Calculations on Cu2 Fe1 In1 Se4 (I-42m) with DFT-HSE06 yield a formation energy of -0.50 eV/atom.

Calculations on N5 Nb2 Ta1 V2 (P3m1) with DFT-r2SCAN yield a formation energy of -1.28 eV/atom.

With DFT-r2SCAN, we obtain for Mo1 N3 Nb2 (Cm) a formation energy of -1.04 eV/atom.

With DFT-HSE06, we obtain for ordered Cd0.25Zn0.75S0.625Se0.375 (P3m1) (remark: doubtful: it includes the strain energy of another functional's geometry) a formation energy of -0.87 eV/atom.

Calculations on F6 Sn1 Sr1 (Fm-3m) with PET-MAD-S 1.6 (machine-learned potential) yield a formation energy of -3.33 eV/atom.

Calculations on monoclinic Ba2BiTaO6 with DFT-PBEsol yield a formation energy of -2.62 eV/atom.

With DFT-HSE06, we obtain for Hf1 Ni1 Ru1 Zn1 (Pmmm) (remark: doubtful: it includes the strain energy of another functional's geometry) a formation energy of -0.51 eV/atom.

Calculations on Na2TlInBr4 (P2/m) with DFT-HSE06 yield a formation energy of -1.29 eV/atom.

With vdW-DF2, we obtain for Mn1 Te2 (P6_3/mmc) (remark: not the ground state) a formation energy of -0.10 eV/atom. Measurements on Mn1 Te2 (Pa-3) find a formation enthalpy of -125.6 kJ/mol.

Calculations on Au1 Br2 Cl4 Fr2 Sc1 (I4/mmm) with AM05 yield a formation energy of -1.54 eV/atom.

Calculations on As1 B6 P3 Sb2 (P1) with DFT-r2SCAN yield a formation energy of -0.08 eV/atom.

Calculations on Cr1 V4 (I4/m) with PET-OMat-S (machine-learned potential) yield a formation energy of -0.03 eV/atom.

With BLYP, we obtain for In2 Mg6 Sr1 (P4/mmm) a formation energy of -0.18 eV/atom.

Calculations on C2 Hf2 In2 Ti3 V1 (Fmmm) with vdW-DF2 yield a formation energy of -0.36 eV/atom.

With PET-OMAD-S (machine-learned potential), we obtain for In1 Lu1 Te2 (R3m) a formation energy of -0.75 eV/atom.

With vdW-DF3-opt2, we obtain for Mg2 Pt1 Sr1 Zn1 (I4mm) (remark: doubtful: it includes the strain energy of another functional's geometry) a formation energy of -0.52 eV/atom.

With BEEF-vdW, we obtain for Ag2 Ba1 Rh1 (R-3m) a formation energy of -0.08 eV/atom.

Calculations on ordered Ga0.5Al0.5P0.5Sb0.5 (P-4m2) with DFT-HSE06 (remark: doubtful: it includes the strain energy of another functional's geometry) yield a formation energy of -0.36 eV/atom.

With BEEF-vdW, we obtain for La2 Te1 Tl1 (Cmcm) a formation energy of -0.96 eV/atom.

With SOGGA11, we obtain for Au1 In3 O6 (P-1) (remark: doubtful: it includes the strain energy of another functional's geometry) a formation energy of -0.80 eV/atom.

With DFT-HSE06, we obtain for Hf1 P3 Y2 (P-3m1) a formation energy of -1.72 eV/atom.

Calculations on Bi2 Ge1 S4 (R-3m) with rVV10 yield a formation energy of -0.46 eV/atom.

With LAK, we obtain for Pt4 Sb1 (I4/m) a formation energy of -0.08 eV/atom.

Calculations on As3 Bi1 Ga1 In3 (R3m) with DFT-HSE06 (remark: doubtful: it includes the strain energy of another functional's geometry) yield a formation energy of -0.29 eV/atom.

With rSCAN, we obtain for Si2 V1 (Fm-3m) (remark: doubtful: it includes the strain energy of another functional's geometry) a formation energy of 0.27 eV/atom. Experiment gives Si2 V1 (hexagonal, P6222) a formation enthalpy of -125.6 kJ/mol.

With DFT-r2SCAN, we obtain for B2 Ir2 La1 N1 (I4/mmm) a formation energy of -1.05 eV/atom.

With DFT (LDA), we obtain for ordered Pb2Te2Se0.5S0.5 (P2/m) a formation energy of -0.23 eV/atom.

With MS-PBEl, we obtain for Ni2GaAl (Fm-3m) a formation energy of -0.56 eV/atom.

Calculations on Sr2RuCdO6 (C2/m) with DFT-PBEsol yield a formation energy of -1.83 eV/atom.

With DFT-r2SCAN, we obtain for La1 N1 Ni1 (P4_2/mmc) a formation energy of -0.96 eV/atom.

Calculations on Cu1 In1 Pb1 Se1 Te3 (P1) with DFT (LDA) yield a formation energy of -0.16 eV/atom.

Calculations on Ga2 In1 Zr1 (P4/mmm) with DFT-r2SCAN yield a formation energy of -0.38 eV/atom.